Simulation summary

the transition state of the gas-phase protolysis MoH2Cp2 + HN(CH3)2 → MoH(N(CH3)2)Cp2 + H2, singlet path
functional: ωB97X-D3(BJ)
interatomic distance R(Mo-H) of the cleaving bond: 2.52 Å
Mo-H Mayer bond order (breaking bond): 0.70
interatomic distance R(H-N) of the cleaving bond: 1.07 Å
H-N Mayer bond order (breaking bond): 0.78
incipient Mo–N bond distance: 2.25 Å
forming-bond Mo-N Mayer BO: 0.41